- Zr on S's site in free-standing monolayer 2H-WS2: r²SCAN+rVV10 (remark: not checked against measurements) zero-charge formation energy relative to hcp Zr and alpha-S 2.77 eV